Simulation summary

Within HSE06, FrLiHgSe₂ (francium lithium mercury selenide) (space group I4̄m2) is found to have a calculated bandgap of 1.59 eV. GeS₂ (space group Pnnm) was studied in r²SCAN, where its calculated bandgap equals 0.28 eV. When GeS2 (amorphous) is measured, the optical gap is 3.07 eV (298 K, Tauc gap). Sc₂Te₃ (scandium telluride) (space group R3̄) was studied in r²SCAN, where its calculated bandgap equals 0.58 eV. Within HISS, the Nb-Cr compound Nb₅Cr (space group Cmmm) (at 5 gigapascals) is found to have a calculated bandgap of 0.00 eV. SrIn₂I₄ (strontium indium iodide) (space group C2/m) ((010)-plane biaxial strain: -2.4%) was studied in HSE06, where its calculated bandgap equals 2.67 eV. TiAl3-type InPd₃ (space group I4/mmm) ((110)-plane biaxial strain: -1%) was studied in r²SCAN+SOC, where its calculated bandgap equals 0.00 eV. ordered GaTe₀.₅S₀.₅ (space group P6₃mc) was studied in r²SCAN+D4, where its calculated bandgap equals 1.08 eV. Within PBEsol, the Pd-Pt-Au-Cu compound PdPtAuCu₂ (space group Cm) (at 10 gigapascals) is found to have a calculated bandgap of 0.00 eV.